TPSS run on Hf-Cu-Ni-Al compound HfCuNiAl [F-43m] finished: density of states within about 0.2 eV of the Fermi level = 0.428 states/eV per atom, mean Fermi velocity = 4.178 10⁵ m/s
HSE run on ordered AlAs0.4Sb0.6 [R-3m], -3% biaxial strain in the (11-20) plane finished: density of states within about 0.2 eV of the Fermi level = 0.340 states/eV per atom, mean in-plane stress, positive in tension = -4.006 GPa
GGA-PBEsol run on Cd-Sn compound CdSn3 [I4/mmm] (remark: doubtful) finished: density of states within about 0.2 eV of the Fermi level = 0.537 states/eV per atom, mean Fermi velocity = 10.28 10⁵ m/s
GGA-PBEsol run on Ta3MoAs4 [C2] finished: density of states within about 0.2 eV of the Fermi level = 0.451 states/eV per atom
GGA-PBEsol run on ordered Sn0.2Ge0.4Si0.4 [Imm2] finished: density of states within about 0.2 eV of the Fermi level = 0.034 states/eV per atom
GGA-PBEsol run on Sr-In-Sn compound Sr2In3Sn [Cm] finished: density of states within about 0.2 eV of the Fermi level = 0.430 states/eV per atom, shear modulus (Hill average) = 19.46 GPa, Young's modulus (Hill average) = 50.17 GPa, Drude plasma energy (mean over directions) = 3.308 eV, resistivity times mean free path, ρλ (mean over directions) = 24.84 10⁻¹⁶ Ω m², Poisson's ratio (Hill average) = 0.289
r²SCAN run on niobium digermanide (NbGe2) [I4/mmm], on the lattice of WGe2 finished: density of states within about 0.2 eV of the Fermi level = 0.277 states/eV per atom, mean Fermi velocity = 7.645 10⁵ m/s
HSE run on Ti2Ru3AgAl2 [P4/mmm] finished: density of states within about 0.2 eV of the Fermi level = 0.120 states/eV per atom
rev-vdW-DF2 run on In5N3P2 [R3m] finished: density of states within about 0.2 eV of the Fermi level = 0.072 states/eV per atom
GGA-PBEsol run on Mn2CoGa [F-43m], +2.4% biaxial strain in the (111) plane (remark: doubtful) finished: density of states within about 0.2 eV of the Fermi level = 0.323 states/eV per atom, mean Fermi velocity = 1.692 10⁵ m/s, spin polarisation near the Fermi level = 79.17 %, largest spin moment on one atom = 2.707 μB, energy relative to the unstrained cell = 16.73 meV/atom, mean in-plane stress, positive in tension = 9.357 GPa
BLYP run on Li-Zr-Cu compound LiZrCu4 [F-43m] finished: density of states within about 0.2 eV of the Fermi level = 0.596 states/eV per atom
mBEEF run on Ba-In compound BaIn2 [Imma], +1.5% biaxial strain in the (001) plane finished: density of states within about 0.2 eV of the Fermi level = 0.201 states/eV per atom, energy relative to the unstrained cell = 2.277 meV/atom, mean in-plane stress, positive in tension = 0.826 GPa
r²SCAN-L run on Nb-Pd compound Nb3Pd2 [I4/mmm], -3% biaxial strain in the (001) plane finished: density of states within about 0.2 eV of the Fermi level = 0.732 states/eV per atom
r²SCAN run on titanium sulfide (Ti2S) [P-3m1] finished: density of states within about 0.2 eV of the Fermi level = 0.416 states/eV per atom, mean Fermi velocity = 2.494 10⁵ m/s, shear modulus (Hill average) = 59.87 GPa, Young's modulus (Hill average) = 156.1 GPa, elastic constant C11 = 205.0 GPa, elastic constant C12 = 82.65 GPa
HSE run on Sc-Pt-Sn compound ScPt2Sn [I4/mmm] finished: density of states within about 0.2 eV of the Fermi level = 0.384 states/eV per atom, mean Fermi velocity = 7.616 10⁵ m/s
sX-LDA run on ZrAgGa2 [P4/mmm], +3% biaxial strain in the (001) plane, other dimensions held finished: density of states within about 0.2 eV of the Fermi level = 0.309 states/eV per atom, mean Fermi velocity = 7.275 10⁵ m/s
DFT-LDA run on V-W compound VW [Cmmm] finished: density of states within about 0.2 eV of the Fermi level = 0.847 states/eV per atom, mean Fermi velocity = 5.385 10⁵ m/s, Drude plasma energy (mean over directions) = 7.599 eV, resistivity times mean free path, ρλ (mean over directions) = 5.839 10⁻¹⁶ Ω m²
r²SCAN run on Al-Rh compound Al2Rh [Pmmm], on the lattice of Al2Cu finished: density of states within about 0.2 eV of the Fermi level = 0.301 states/eV per atom, Drude plasma energy (mean over directions) = 5.834 eV, resistivity times mean free path, ρλ (mean over directions) = 12.08 10⁻¹⁶ Ω m²
GGA-PBEsol run on scandium zirconium nitride (ScZr3N4) [Cmmm] finished: density of states within about 0.2 eV of the Fermi level = 0.288 states/eV per atom, shear modulus (Hill average) = 168.8 GPa, Young's modulus (Hill average) = 415.1 GPa, Poisson's ratio (Hill average) = 0.230, longitudinal speed of sound in a polycrystal = 8.478 km/s, transverse speed of sound in a polycrystal = 5.021 km/s
GAM run on CaCuGe [P63/mmc] (remark: doubtful: it relaxed to a cell whose proportions differ from the given one's by over 8%) finished: density of states within about 0.2 eV of the Fermi level = 0.431 states/eV per atom
HSE run on AuPd [I41/amd], on the lattice of AuCu finished: density of states within about 0.2 eV of the Fermi level = 0.268 states/eV per atom, mean Fermi velocity = 6.811 10⁵ m/s
GGA-PBEsol run on BaAg2Ge2 [I4/mmm] finished: density of states within about 0.2 eV of the Fermi level = 0.362 states/eV per atom
GGA-PBEsol run on yttrium zinc silicide (YZn2Si) [Amm2], on the lattice of YZn2Ga finished: density of states within about 0.2 eV of the Fermi level = 0.314 states/eV per atom
WC run on calcium gold silicide (CaAuSi3) [I4mm], on the lattice of CaCuSi3 finished: density of states within about 0.2 eV of the Fermi level = 0.239 states/eV per atom